Computed values

Within mBEEF, a Se substitutional on Br in Rb2TeBr4I2 [I4/m] (1 in 20) is found to have a net spin magnetization integrated over the cell of 1.002 Bohr magnetons and a maximum local spin moment of 0.500 Bohr magnetons. A Cd substitutional on Ga in CaRh2GaGe [I4mm] (1 in 5) was studied in N12, where its ΔE_sub equals 1.72 eV. A neutral H interstitial in Au4Cu [C2/m] (30-atom cell, Au-rich) was studied in PET-MAD-S 1.6 (machine-learned potential) (remark: doubtful: it relaxed to a cell whose proportions differ from the given one's by over 8%), where its ΔE_f equals 0.79 eV. Within GGA-PBEsol, MgCu2Zn4 [I4/mmm] is found to have a lowest optical-branch frequency at the BZ center (negative for an imaginary mode) of 82.23 cm⁻¹.